First-principles data

We ran LAK on r2SCAN geometries on an H atom (neighbours In at 1.77 Å (which has 5 O); nearest O at 2.44 and 2.62 Å) at an O vacancy holding one H (charge 0; as H on metal; the missing O was bonded to 1 In, 1 Ga and 2 Zn; nearest metals Ga at 1.8 Å, Zn at 2.1 Å, In at 2.4 Å, Zn at 2.5 Å and Ga at 3.5 Å) in amorphous InGaZnO4 (cooled at 3 K/ps) (remark: a learned potential made the glass; it may ionize in a larger cell; this form is never the stable one in HSE06) and found that its s-projected atomic spin population (PAW sphere) is 0.018 electrons.

We ran RPBE on rescaled r2SCAN geometries on brittle cleavage parallel to the (100) crystallographic plane of tetragonal WSi2 in I4/mmm (C11b crystal, 3.21 × 15.60 Å cell with a stepped cleavage surface) (remark: not checked against measurements) and found that its relaxed cleavage energy (sum over both faces, most stable structure found in r2SCAN) is 4.62 J m⁻².

When AlMe2Cl adsorbed on Ru(0001), with a quarter layer of O in hcp hollows (2×2) (molecular adsorbate, areal density 0.99 nm⁻²) is calculated with vdW-DF2, the shortest bond from adsorbate Al to surface O is 1.87 Å.

We ran DFT-HSE06 on interstitial Co in h-BN in P63/mmc (remark: a lower state may be missing; less sure for a partly filled d or f shell; a charge may not be stable; the host's gap may be too narrow; this method missed its lab check) and found that its ε(2+/+) − Ev is 0.22 eV and its Ec − ε(2+/+) is 5.29 eV.

We ran RPBE//rev-vdW-DF2 on the reaction Mo((CH3)3CN)(N(CH3)2)2* → Mo((CH3)3CN)(N(CH3)2)* + N(CH3)2* on Mo(321) (remark: this method puts whole depositions too far uphill; a ligand is bound by another atom than usual) and found that its reaction energy with each species adsorbed separately is -1.74 eV.

We ran DFT-r2SCAN on a Zn atom (neighbours O at 1.89, 2.03 and 2.08 Å; H at 1.63 Å; nearest metal Ga at 2.99 Å; 1.63 Å from the defect) at an O vacancy holding two H (charge 0; as two H on metals; the missing O was bonded to 1 In, 1 Ga and 2 Zn; nearest metals Zn at 1.9 Å, Ga at 1.9 Å, Zn at 2.2 Å, In at 2.8 Å and Ga at 3.4 Å) in amorphous In-Ga-Zn-O (In:Ga:Zn = 3:1:2) (remark: such values missed their lab check; a learned potential made the glass) and found that its QCC C_Q for Zn-67 is 26.2 MHz and its electric field gradient asymmetry parameter is 0.51.

When the reaction O-H* + RuO4 → O-RuO3(OH)* at a full inhibitor layer of octylphosphonic acid (bound by OctPO3H2 + OH* → PC8H18O3* + H2O; 4.1 per nm²), less one molecule per cell, on a-SiO2 slab with 4.1 surface OH per nm² (simulation cell cross-section 1.45 nm²) is calculated with r2SCAN+rVV10 (remark: an unconfirmed saddle; one patch of a glass that a learned potential made; the reference layer relaxed to a lower form; the slab has a lower form), the transition-state Bader charge of the reacting H atom is 0.65 e and the transition-state Bader charge of the reacting Ru atom is 2.44 e.

When monoclinic Al8Mo3 in C2/m (0.2 at.% excess Mo, monoclinic angle β = 101°) is calculated with RPBE + transition-state theory with r2SCAN vibrations (remark: the same calculation in r2SCAN missed its lab check on diffusion in compounds; a lower path may exist), the local Arrhenius slope −kB ∂ln D/∂(1/T) at 300 °C for net-transport, non-tracer D of whole formula units along c is 2.63 eV, the log10 of the mass-transport (not tracer) diffusion coefficient of whole formula units in cm²/s at 100 °C along the c axis is -39.6, the log10 of the mass-transport (not tracer) diffusion coefficient of whole formula units in cm²/s at 300 °C along the c axis is -27.2 and the log10 of the mass-transport (not tracer) diffusion coefficient of whole formula units in cm²/s at 400 °C along the c axis is -23.8.